DFT results

In-doped wurtzite AlN with In on 16.7% of cation sites, filling adjacent (0001) planes one after another, supercell of Al₄₀In₈N₄₈, σij = 0 for all components | r2SCAN+rVV10 | mass density: 4.141 g/cc | effective polar phonon frequency for E ⊥ c: 619 cm⁻¹ | ω_eff,∥ of the polar phonons (∥ c): 604 cm⁻¹
lone Cu adatom on the W-alloyed Co(0001) surface, with W in 25% of top-layer sites | transition-state theory on RPBE (remark: not checked against measurements; the added element's arrangement is assumed) | surface-diffusion hop rate per path, lowest-barrier direction, 25 °C: 1.6e+09 s⁻¹ | surface-diffusion hop rate per path, lowest-barrier direction, 100 °C: 6.4e+09 s⁻¹ | surface-diffusion hop rate per path, lowest-barrier direction, 250 °C: 3.1e+10 s⁻¹ | surface-diffusion hop rate per path, lowest-barrier direction, 400 °C: 7.4e+10 s⁻¹
gas-phase silylation reaction Ti(CH₃)Cl₃ + SiH₄ → Ti(SiH₃)(CH₃)Cl₂ + HCl | r2SCAN-D4//ωB97X-D3(BJ) (remark: not checked against measurements) | 298 K reaction enthalpy: 194.2 kJ/mol
rhombohedral ZnInGaO₄ (R3m), Na_In, each chemical potential set to the energy per atom of the pure element | HSE06 hybrid DFT (remark: not checked against measurements) | defect formation energy at mid-gap: 3.70 eV | lowest-formation-energy charge state at midgap: -2 e | charge-state 0 formation energy (EF at the VB maximum): 5.00 eV | charge-state -1 formation energy (EF at the VB maximum): 5.79 eV | charge-state -2 formation energy (EF at the VB maximum): 6.76 eV